polar orthorhombic (Pca21) ZrO2 with Ba on 3.12% of the cation sites and compensating vacancies on 1.56% of the O sites, (001) film at +2% biaxial strain, one quasi-random Zr31BaO63 cell, uniform polarization reversal with oxygen crossing the cation planes, through Pbcm | r2SCAN+rVV10 | average anion displacement relative to the cations 0.721 angstrom | effective charge per anion over the polarization reversal path -2.09 e
a-SiO2 functionalized with OH at 4.1 groups/nm², N atom (in a molecule with no bond to the surface; bonded to 2 N; accepting an H bond from O) of intact adsorbed benzotriazole, coverage 0.69 per nm² | r2SCAN on r2SCAN+rVV10 geometries (remark: one small patch, and a learned potential made the glass; the surface is metastable, as it has a lower form) | Bader effective charge of nitrogen in the ground state -0.10 e | net Bader charge of the core-ionized nitrogen atom, core-hole charge included -0.38 e | number of electrons gained by the adsorbate on core-hole formation from Bader analysis, which overestimates the charge transfer 0.12
Br loss from IrOBr3⁺ to give IrOBr2⁺ in the gas phase | ωB97M-V//ωB97X-D3(BJ) (remark: not checked against measurements) | dissociation energy at 0 K 1.40 eV
second intermediate in the aqueous cleavage of the Si-Si bond of SiH(SiH3)(OH)-SiH3 (a cluster model of silicon) by OH⁻, 3 further explicit waters, etchant at 1 mol/L, associative path; at this point: with the bond broken and a new group on the center | B3LYP-D4/C-PCM | Si–Si distance to the leaving group 4.172 angstrom
single gas-phase pair of neutral Co and Rb atoms, lowest electronic state found, spin-unrestricted | scalar-relativistic CCSD(T) (remark: unlike r2SCAN's) | net number of unpaired spins at a separation of 0.5 Å 0.00
clean W(110), reaction [CH3O3S]* + Hf(NMe2)4 → NMe2* + [CH3O3S]Hf(NMe2)3* (Hf(NMe2)4 = tetrakis(dimethylamido)hafnium) at a full inhibitor layer of methanesulfonic acid (bound by MeSO3H → CH3SO3* + ½ H2; 6.1 per nm²), 1.48 nm² cell | rev-vdW-DF2//r2SCAN+rVV10 (remark: not checked against measurements; an inhibitor lifts off the surface, over an unknown barrier; from a constrained structure, not a true saddle; includes a rearrangement of the surface) | apparent activation energy relative to the separated reactants 6.49 eV | activation energy Ea referenced to the adsorbed state 7.14 eV
Ge vacancy near the heterointerface of Si0.75Ge0.25 coherently grown on Si(001), 7.6 Å into the Si0.75Ge0.25 from interface 1, at a site bonded to 2 Ge + 2 Si, Fermi level at the VBM of Si0.75Ge0.25, against Ge | r2SCAN (remark: one site in one model; not checked against measurements) | E_f (q = +2) 3.80 eV | E_f (q = +1) 3.53 eV | E_f (q = 0) 3.35 eV | E_f (q = -1) 3.62 eV
rhodium in Fm-3m, free-standing 1.14 nm thick (100) film, 6 atomic layers, with 6.9 H atoms/nm² adsorbed in an ordered layer on the top face | PBEsol on rescaled r2SCAN geometries (remark: not checked against measurements) | hydrogen adsorption energy ΔE_ads per adatom (referenced to ½ H2, negative if favorable, without zero-point correction) -0.70 eV
surface step Si2H6* + F* ⟶ SiH3SiH2* + HF* on RuSi(110) with the CsCl structure and mixed Ru/Si termination | optB88-vdW//rev-vdW-DF2 (remark: the same calculation in rev-vdW-DF2 missed its lab check; an adsorbate has partly split) | energy barrier measured from the isolated adsorbed reactants 1.50 eV
single gas-phase pair of neutral Na and Tl atoms, lowest electronic state found, positive if the Tl end is positive | scalar-relativistic r2SCAN | dipole moment at a separation of 0.25 Å -3.64 D | dipole moment at a separation of 0.3 Å -4.60 D | dipole moment at a separation of 0.35 Å -2.22 D | dipole moment at a separation of 0.4 Å 1.11 D | dipole moment at a separation of 0.45 Å -0.93 D | dipole moment at a separation of 0.5 Å 0.32 D
gaseous TiCp(OH)2⁻, triplet, anion of: (cyclopentadienyl)dihydroxotitanium | B2GP-PLYP-D3(BJ)//ωB97X-D3(BJ) (remark: the singlet is spin-contaminated, so the true gap may differ much; a ground state's spin is unsure) | relative electronic energy of the singlet (triplet = 0) 0.15 eV
gas-phase reaction Zr(MeCp)(NMe2)3 → Zr(MeCp)H(NMe2)2 + MeN=CH2 | transition-state theory on PBE0-D3(BJ) (remark: not checked against measurements) | common logarithm of the unimolecular rate coefficient in the high-pressure limit (s⁻¹), 200 °C -9.3 | common logarithm of the unimolecular rate coefficient in the high-pressure limit (s⁻¹), 300 °C -5.5 | common logarithm of the unimolecular rate coefficient in the high-pressure limit (s⁻¹), 400 °C -2.8